Computed values

Q: What does HSE06 hybrid DFT give for a (101) slab of Nb5Cr4Fe (P4/mmm) (9.0 Å film) (remark: doubtful: it includes the strain energy of another functional's geometry)?
A: The γ_surf is 2.00 J m⁻².